According to DFT-HSE06, AlNbCl8 (Immm) has a calculated lowest direct bandgap of 3.55 eV and a calculated E_g^SOC of 3.48 eV.